First-principles data

| Formula | Case | Theory | Remark | BE(Hf 4f7/2) relative to E_vac of the surface prior to adsorption (single-line experimental calibration) [eV] |
|---|---|---|---|---|
| hydroxylated (1̄11) face of monoclinic-phase HfO₂ bearing 2.3 terminal and 2.3 bridging OH groups per square nanometer | Hf atom (in C8H13HfO; bonded to O and 6 C, and to 2 O of the surface) of the adsorbed product of the step O-H* + Hf(MeCp)2Me(OMe) → O-Hf(MeCp)Me(OMe)* + MeCpH, coverage 0.76 per nm² | PBEsol ΔSCF on r²SCAN+rVV10 geometries | its lab check passed, but had no case like this; its calibration, in a metal, may not carry over; the product may have lower forms; less sure for a transition metal in a compound | 20.72 |